First-principles data

Within HSE06, CaP4 [P21/c] is found to have a computed E$_g$^dir of 1.736 eV and a hole eff. mass (directional harmonic avg.) of 0.589 mₑ.
y-O$_7$Si$_2$Y$_2$ (biaxially strained by +2% in the (001) plane, cell otherwise fixed) was studied in PBEsol, where its computed E$_g$^dir equals 5.133 eV.